Bi3Te2Se (space group P-3m1, No. 164) was studied in r²SCAN+D3(BJ)-ATM, where its enthalpy of formation equals -0.25 eV atom⁻¹.
Within PBEsol+D3(BJ), NaTl-type ZnLi is found to have an enthalpy of formation of -0.21 eV atom⁻¹.
Within r²SCAN, Ga3PAs2 (space group Cmc21) is found to have an enthalpy of formation of -0.47 eV atom⁻¹.
Ge5SiN8 (space group I-4) was studied in GGA-PBE (remark: doubtful: it includes the strain energy of another functional's geometry), where its enthalpy of formation equals -0.14 eV atom⁻¹.
Within GGA-PBE, NbVS4 (space group Cmmm, No. 65) is found to have an enthalpy of formation of -0.81 eV atom⁻¹.
Within GGA-PBEsol, SnTiCs4I12 (space group R-3m, No. 166) (remark: doubtful: it includes the strain energy of another functional's geometry) is found to have an enthalpy of formation of -1.24 eV atom⁻¹.
pyrite-type nickel diarsenide was studied in r²SCAN (remark: doubtful: it includes the strain energy of another functional's geometry), where its enthalpy of formation equals -0.26 eV atom⁻¹.
Sc2Mn2O7 (space group Fd-3m) was studied in PBE+U, where its enthalpy of formation equals -2.81 eV atom⁻¹.
Within r²SCAN, In5Cu6Ag (space group P3m1, No. 156) is found to have an enthalpy of formation of 0.21 eV atom⁻¹.
Within GGA-PBEsol, In2Hf4CN (space group P-3m1, No. 164) is found to have an enthalpy of formation of -0.98 eV atom⁻¹.
FeMnLa2O6 (space group R-3, No. 148) was studied in GGA-PBE, where its enthalpy of formation equals -2.55 eV atom⁻¹.
BiAuSr (space group P6_3/mmc, No. 194) was studied in PBE+D3(BJ) (remark: doubtful: it includes the strain energy of another functional's geometry), where its enthalpy of formation equals -0.71 eV atom⁻¹.
CoRhLu (space group Imma, No. 74) was studied in PET-OMat-S (machine-learned potential), where its enthalpy of formation equals -0.55 eV atom⁻¹.
GaSc3N4 (space group Pmmm, No. 47) was studied in PET-MAD-S 1.6 (machine-learned potential), where its enthalpy of formation equals -1.69 eV atom⁻¹.
Within PBE+D3(BJ), HfSSe (space group R3m) is found to have an enthalpy of formation of -1.33 eV atom⁻¹.
orthorhombic lanthanum scandate (space group Pnma, No. 62) was studied in GGA-PBEsol, where its enthalpy of formation equals -3.65 eV atom⁻¹.
Within SevenNet-0 (machine-learned potential), Zn2CdMg3O6 (space group Pm, No. 6) is found to have an enthalpy of formation of -1.97 eV atom⁻¹.
Pd4Ge2Si3 (space group Amm2, No. 38) was studied in GGA-PBE, where its enthalpy of formation equals -0.21 eV atom⁻¹.
Within SevenNet-l3i5 (machine-learned potential), AlInN2 (space group P3m1, No. 156) is found to have an enthalpy of formation of -0.58 eV atom⁻¹.
Within AM05, CsCl-type AuLu is found to have an enthalpy of formation of -0.85 eV atom⁻¹.
Within GGA-PBE, VNbTaN3 (space group Pm, No. 6) is found to have an enthalpy of formation of -1.12 eV atom⁻¹.
Within r²SCAN, ScYSi2O7 (space group C2/m, No. 12) (C2 site ordering, fraction of unlike pairs = 67%) is found to have an enthalpy of formation of -3.48 eV atom⁻¹.
Within GGA-PBEsol, Ti2MoRu3 (space group P4/mmm) is found to have an enthalpy of formation of -0.42 eV atom⁻¹.
Within PBE+U, GaCo3Gd3 (space group Cmcm, No. 63) is found to have an enthalpy of formation of -0.28 eV atom⁻¹.
Within GGA-PBEsol, BiSbTe3 (space group Immm, No. 71) is found to have an enthalpy of formation of -0.04 eV atom⁻¹.
Within TPSS, CuAl (space group Pmmn, No. 59) (remark: doubtful: it includes the strain energy of another functional's geometry) is found to have an enthalpy of formation of -0.14 eV atom⁻¹. When CuAl (C2/m) is measured, the formation enthalpy is -9.8 kcal/mol (298 K).
Within PET-MAD-S 1.6 (machine-learned potential), InBAlN3 (space group P3m1, No. 156) is found to have an enthalpy of formation of -0.50 eV atom⁻¹.
Ti2Sc2S7 (space group C2/m, No. 12) was studied in GGA-PBEsol, where its enthalpy of formation equals -1.46 eV atom⁻¹.
VNbO5 (space group Pm) was studied in GGA-PBEsol, where its enthalpy of formation equals -2.46 eV atom⁻¹.
ruthenium diboride (space group Pmmn, No. 59) was studied in PET-OMAD-S (machine-learned potential), where its enthalpy of formation equals -0.32 eV atom⁻¹.
LiAgSbNbO6 (space group R3, No. 146) was studied in GGA-PBE, where its enthalpy of formation equals -1.69 eV atom⁻¹.
Within PET-OMat-S (machine-learned potential), Rh5La (space group P6/mmm, No. 191) is found to have an enthalpy of formation of -0.30 eV atom⁻¹.